Computed values

crystal & space group & case & functional & result & lab value \\
\hline
Ba$_{2}$SrTi$_{3}$O$_{9}$ & Amm2 & - & PBEsol & effective mass of electrons 0.65 m₀ & - \\
hexagonal gallium mononitride & - & -0.5% [0001] uniaxial strain & HSE06@PBE & computed energy gap 3.25 eV & unstrained GaN (2H, P63mc): band gap 3.39 eV (direct) \\